Calculated properties

DFT-PBEsol gives B2 HfRu [Pm3̄m] (-3% biaxial strain in the (110) plane, other dimensions held) a density of states N(E) averaged over approximately E_F ± 0.2 eV of 0.221 states/eV per atom, a strain energy per atom of 48.69 meV/atom and an average in-plane stress (tensile positive) of -16.91 GPa.

PW91 gives Sc₄Fe₂InAl [Pmmm] a density of states N(E) averaged over approximately E_F ± 0.2 eV of 0.374 states/eV per atom.

BLYP gives CsCl-type RuSi [Pm-3m] (remark: doubtful) a density of states N(E) averaged over approximately E_F ± 0.2 eV of 0.141 states/eV per atom.

rSCAN gives AlCu [P4/nmm] a density of states N(E) averaged over approximately E_F ± 0.2 eV of 0.226 states/eV per atom and a mean Fermi speed of 9.195 10⁵ m/s.